- Hf3O8Sn in P3m1, biaxial ε_∥ = +1.5%, (0001) plane: SCAN conduction-band effective mass 1.04 mₑ
- BAl3N4 in P3m1: DFT-LDA (remark: doubtful) conduction-band effective mass 0.38 mₑ
- Mo3S4Te4W in Pm, biaxial ε_∥ = -3%, (001) plane: GGA-PBE (remark: doubtful) conduction-band effective mass 0.52 mₑ
- Ge2HfN4 in Pm: GGA-PBEsol conduction-band effective mass 0.30 mₑ
- InN5Sc4 in R-3m, biaxial ε_∥ = +1%, (0001) plane: GGA-PBEsol conduction-band effective mass 0.37 mₑ
- In4GaAlN6 in P3m1: DFT-LDA (remark: doubtful: the gap is so narrow that the bands may be inverted) conduction-band effective mass 0.05 mₑ
- Ag6BiSbSe6 in R3, applied [11-20]–[1-100] shear of +4.5%: GGA-PBE conduction-band effective mass 0.46 mₑ
- As2Te3, 2D slab, +4.8% equibiaxial in-plane strain: r²SCAN conduction-band effective mass 0.13 mₑ
- tetragonal CaTiO3 in I4/mcm, -1% uniaxial strain along [110]: GLLB-SC (remark: doubtful) conduction-band effective mass 0.98 mₑ
- berndtite (S2Sn) in P-3m1, +1.6% biaxial strain parallel to (0001), zero out-of-plane strain: DFT-LDA conduction-band effective mass 0.38 mₑ
- Ga4TeSe2S in Cm: GGA-PBEsol conduction-band effective mass 0.18 mₑ
- O6SnSr2Zr in P4/mmm: GGA-PBE conduction-band effective mass 0.31 mₑ
- C5PbSi4 in I-4: DFT-LDA conduction-band effective mass 0.31 mₑ
- Cu4ClI3 in Cm, +5.4% shear strain between [001] and [010]: GGA-PBE conduction-band effective mass 0.16 mₑ
- Zn3MoN4 in P21: WC conduction-band effective mass 0.91 mₑ
- MgO5Zn4 in R-3m: r²SCAN+D3(BJ) conduction-band effective mass 0.25 mₑ
- GeSiO4 in P-421m, +2% biaxial strain in the (001) plane: GGA-PBEsol conduction-band effective mass 0.33 mₑ
- Sr3HfTi2O9 in P4/mmm, -1.2% uniaxial strain along [001]: r²SCAN+rVV10 conduction-band effective mass 0.67 mₑ
- ZrSi2N4 in Pm, -3.6% uniaxial strain along [010], other dimensions held: DFT-LDA (remark: doubtful: the k-points may have missed a band edge, or a crossing of bands) conduction-band effective mass 1.04 mₑ
- CaLi4N2 in I4_1/amd: GGA-PBEsol conduction-band effective mass 0.30 mₑ
- Al2B2O7Sr in R32: GGA-PBEsol conduction-band effective mass 0.54 mₑ
- Ge2N2O in Imm2: PBE+U conduction-band effective mass 0.41 mₑ
- MgO12PbSb4 in P-31m: GGA-PBEsol conduction-band effective mass 0.36 mₑ
- MgP2S6Sn, 2D slab: r²SCAN conduction-band effective mass 0.67 mₑ